Formula & Symmetry & System & Functional & Remark & Net moment [μB per atom] \\
\hline
MgCoZn2O6 & R3 & at 5 GPa & WC & - & 0.30 \\
Co2PdSiO4 & Fmm2 & -1.5% biaxial strain in the (001) plane & mBEEF & - & 0.75 \\
SrMnSi & P4/nmm, No. 129 & - & DFT-r2SCAN & - & 0.76 \\
MnFe2Pt2Pd5 & P4/mmm, No. 123 & in the unit cell of MnFe2Pt2Ni5 & DFT-PBEsol & - & 0.77 \\
MgIr2CoC & P4/mmm & - & DFT-HSE06 & - & 0.40 \\
CsCl-type USb & - & - & DFT-HSE06 & - & 1.51 \\
ReHfSe4 & Cmmm, No. 65 & - & rMS-RPBEl & - & 0.21 \\
Ti3Cr3CN5 & P3m1, No. 156 & - & DFT-r2SCAN & - & 0.69 \\
KPrS2 & R-3m, No. 166 & under biaxial strain of +0.8% in the (0001) plane & r2SCAN+SOC & - & 0.50 \\
Mn2Co3NiAu2N & Fmm2, No. 42 & under biaxial strain of -2.25% in the (001) plane & r2SCAN+rVV10 & - & 1.40 \\
NiFe3O6 & Cmmm, No. 65 & -3% uniaxial deformation along [001] & AM05 & - & 0.41 \\
CrNi3Al2 & Cmmm, No. 65 & uud state & DFT (LDA) & - & 0.19 \\
Sr2Fe2BiSbN & Cm & on the lattice of Sr2Fe2BiAsN & DFT-PBEsol & - & 0.00 \\
MgCrGaO4 & Imma & - & DFT-PBEsol & not the ground state & 0.43 \\
CuCo3Au3In3 & P3m1 & - & DFT (LDA) & - & 0.22 \\
Gd4PtHg2Ga & Pmmm & -2.25% uniaxial strain along [010] & HISS & - & 3.66 \\